Calculations on C bound to the N vacancy in TiAlN2 (I4_1/amd) (V_N-trapped C, 3 Al/3 Ti coordination, V_N formation counted, C delivered by CH4 with H2 evolved, pure N reference) with PBEsol on rescaled r2SCAN geometries (remark: not checked against measurements) yield an energy of solution ΔE_sol (ZPE not included) of 3.64 eV and a solution energy E_sol with r²SCAN ZPE of 3.12 eV.

Calculations on Au on Rh's site in RhSi (Pnma) with r2SCAN (remark: not checked against measurements) yield an Au impurity formation energy, referenced to bulk Au and bulk Rh of 1.78 eV.

Calculations on substitutional La in Au (Fm-3m) with r2SCAN (remark: not checked against measurements) yield a heat of solution of La from bulk lanthanum of -1.82 eV.

Calculations on one Ar atom in MgAl2O4 (amorphous) (at the minimum-energy site of one simulation cell, centre 2.36 Å from the closest atom of the guest-free glass, closest contact Ar···Mg = 2.55 Å) with rev-vdW-DF2 on r2SCAN+rVV10 geometries (remark: not checked against measurements; a learned potential made the glass; bonds of the glass change) yield an E_sol (vs. free gas, < 0 if bound) of 0.82 eV.

Calculations on a substitutional Cd impurity at the Ti site in Ti2AlN (P6_3/mmc) with RPBE on r2SCAN geometries (remark: not checked against measurements) yield a Cd impurity formation energy, referenced to bulk Cd and bulk Ti of 3.44 eV.

With RPBE on r2SCAN geometries, we obtain for a substitutional Zn impurity at the Nb site in NbC (Fm-3m) (remark: not checked against measurements; the ideal crystal is unstable in this method) a Zn impurity formation energy, referenced to bulk Zn and bulk Nb of 3.88 eV.

With RPBE on r2SCAN geometries, we obtain for a substitutional vanadium impurity at the Ta site in TaN (P-6m2) (remark: not checked against measurements) a V impurity formation energy, referenced to bulk V and bulk Ta of 0.19 eV.

With DD-PBE0 on r2SCAN geometries, we obtain for an extra Co atom in amorphous Sc2O3 (charge -1, Fermi level at mid-gap, mean over cells' lowest sites) (remark: not checked against measurements; a learned potential made the glass; an electronic state is unsure) an insertion energy relative to an isolated Co atom of 0.84 eV.

With RPBE on r2SCAN geometries, we obtain for a substitutional In impurity at the Pd site in Pd2Si (P-62m) (lowest-energy inequivalent site) (remark: not checked against measurements) an In impurity formation energy, referenced to bulk In and bulk Pd of 1.24 eV.

Calculations on a substitutional Ir impurity at the Al site in ScAl (Pm-3m) (element-rich limits at μi = μi(pure element) or where a vacancy formation energy reaches zero, other compounds neglected) with PBEsol on r2SCAN geometries (remark: not checked against measurements) yield an Ir impurity formation energy in the Sc-rich limit, referenced to bulk Ir of -2.01 eV and an Ir impurity formation energy in the Al-rich limit, referenced to bulk Ir of -1.07 eV.

With optB86b-vdW on r2SCAN geometries, we obtain for Sn on Ti's site in TiB2 (P6/mmm) (remark: not checked against measurements; may not be converged with the cell's size) a Sn impurity formation energy, referenced to bulk Sn and bulk Ti of 7.70 eV.

Calculations on a substitutional vanadium impurity at the W site in WSi2 (I4/mmm) with RPBE on r2SCAN geometries (remark: not checked against measurements; may not be converged with the cell's size) yield a V impurity formation energy, referenced to bulk V and bulk W of -0.47 eV.

Calculations on a substitutional Sc impurity at the vanadium site in VN (P-6m2) (element-rich limits at μi = μi(pure element) or where a vacancy formation energy reaches zero, other compounds neglected) with r2SCAN (remark: not checked against measurements) yield a Sc impurity formation energy in the V-rich limit, referenced to bulk Sc of 1.14 eV and a Sc impurity formation energy in the N-rich limit, referenced to bulk Sc of -1.56 eV.

With HSE06 on r2SCAN geometries, we obtain for an excess Mo atom in non-crystalline MgSiO3 (charge state +4, EF at midgap, averaged over the lowest-energy site of each cell) (remark: not checked against measurements; a learned potential made the glass) an insertion energy relative to an isolated Mo atom of -1.64 eV.

Calculations on an excess Ta atom in non-crystalline Al2O3 (charge state +3, EF at midgap, averaged over the lowest-energy site of each cell) with HSE06 on r2SCAN geometries (remark: not checked against measurements; a learned potential made the glass) yield an insertion energy relative to an isolated Ta atom of -7.02 eV.

With optB86b-vdW on r2SCAN geometries, we obtain for a substitutional Cr impurity at the W site in WN (Pm-3m) (remark: not checked against measurements) a Cr impurity formation energy, referenced to bulk Cr and bulk W of 0.49 eV.

With DD-PBE0 on r2SCAN geometries, we obtain for an excess Mo atom in non-crystalline SrTiO3 (charge state +1, EF at midgap, averaged over the lowest-energy site of each cell) (remark: not checked against measurements; a learned potential made the glass) an insertion energy relative to an isolated Mo atom of -3.62 eV.

Calculations on the Ar interstitial in CoSi2 (Fm-3m) (Ar replaces Co and the displaced Co goes off-lattice (lowest-energy site), 8 Si/1 Co neighbours, vs. Ar gas) with r2SCAN+rVV10 on rescaled r2SCAN geometries (remark: not checked against measurements) yield an energy of solution ΔE_sol (ZPE not included) of 7.43 eV and a solution energy E_sol with r²SCAN ZPE of 7.47 eV.

With DD-PBE0 on r2SCAN geometries, we obtain for an extra Tl atom in fluorosilicate glass (SiOF) with 7% F (charge state +3, EF at midgap, averaged over the lowest-energy site of each cell) (remark: not checked against measurements; the glass is a bond-switching model) an insertion energy relative to an isolated Tl atom of 6.42 eV.

Calculations on an excess Mo atom in non-crystalline ZrSiO4 (charge state +3, EF at midgap, averaged over the lowest-energy site of each cell) with PBEsol on r2SCAN geometries (remark: not checked against measurements; a learned potential made the glass) yield an insertion energy relative to bulk Mo of 2.08 eV and an insertion energy relative to an isolated Mo atom of -5.04 eV.

With HSE06 on r2SCAN geometries, we obtain for an extra Co atom in amorphous Hf2Si2O5N2 (charge +1, Fermi level at mid-gap, mean over cells' lowest sites) (remark: not checked against measurements; a learned potential made the glass) an insertion energy relative to an isolated Co atom of -2.59 eV.

Calculations on the Br interstitial in NiSi (Pnma) (preferred site: substitutional Br_Si with a Si_Ni antisite and an off-lattice Ni, nearest neighbours of Br: 6 Ni, 3 Si, Br supplied by HBr, H2 as by-product) with RPBE on rescaled r2SCAN geometries (remark: not checked against measurements; the small cell strains the interstitial, raising its energy) yield an energy of solution ΔE_sol (ZPE not included) of 5.75 eV and a solution energy E_sol with r²SCAN ZPE of 5.75 eV.

With optB86b-vdW on r2SCAN geometries, we obtain for a substitutional Cd impurity at the N site in V2N (P-31m) (lowest-energy inequivalent site) (remark: not checked against measurements) a Cd impurity formation energy, referenced to bulk Cd and N2 of 9.46 eV.

With PBEsol on r2SCAN geometries, we obtain for Ir on Ni's site in Ni3Si (Pm-3m) (remark: not checked against measurements) an Ir impurity formation energy, referenced to bulk Ir and bulk Ni of 0.51 eV.

With r2SCAN, we obtain for C bound to the Si vacancy in NbSi2 (P6_222) (3 Si around C, vacancy creation plus C insertion, diamond and elemental Si reservoirs) (remark: not checked against measurements) an energy of solution ΔE_sol (ZPE not included) of 3.34 eV.

With r2SCAN, we obtain for a substitutional Zr impurity at the Ir site in IrAl (Pm-3m) (remark: not checked against measurements; the ideal crystal is unstable in this method; a structure wasn't relaxed in its final electronic state; may not be converged with the cell's size) a Zr impurity formation energy, referenced to bulk Zr and bulk Ir of 2.97 eV.

Calculations on interstitial Ge in OH-containing a-SiO2 at one OH group per six Si (in the 0 charge state, mean over the most stable site of each cell) with PBEsol on r2SCAN geometries (remark: not checked against measurements; the glass is a bond-switching model) yield an insertion energy relative to bulk Ge of 1.30 eV and an insertion energy relative to an isolated Ge atom of -2.85 eV.

Calculations on an excess Ti atom in non-crystalline Ta4N5 (geometry-optimized from the largest cavities, site average) with r2SCAN (remark: not checked against measurements; a learned potential made the glass; an estimate, as the glass settled further at some sites) yield an insertion energy relative to bulk Ti of -1.48 eV.

Calculations on Li on Al's site in RhAl (Pm-3m) (rich limits set by the pure elements or spontaneous vacancies, ignoring other compounds) with r2SCAN (remark: not checked against measurements; may not be converged with the cell's size) yield a Li impurity formation energy in the Rh-rich limit, referenced to bulk Li of -1.61 eV and a Li impurity formation energy in the Al-rich limit, referenced to bulk Li of 0.17 eV.

With r2SCAN, we obtain for Re on Nb's site in NbAl3 (I4/mmm) (rich limits set by the pure elements or spontaneous vacancies, ignoring other compounds) (remark: not checked against measurements) a Re impurity formation energy in the Nb-rich limit, referenced to bulk Re of 1.21 eV and a Re impurity formation energy in the Al-rich limit, referenced to bulk Re of -0.71 eV.

With PBEsol on r2SCAN geometries, we obtain for a substitutional Na impurity at the Nb site in Nb4N3 (I4/mmm) (lowest-energy inequivalent site) (remark: not checked against measurements) a Na impurity formation energy, referenced to bulk Na and bulk Nb of 1.83 eV.

With PBE0-D3(BJ) on r2SCAN+rVV10 geometries, we obtain for one Ar atom in Zr2Al2O7 (amorphous) (at the minimum-energy site of one simulation cell, centre 1.25 Å from the closest atom of the guest-free glass, closest contact Ar···Al = 2.37 Å) (remark: not checked against measurements; a learned potential made the glass; bonds of the glass change) an E_sol (vs. free gas, < 0 if bound) of 2.67 eV.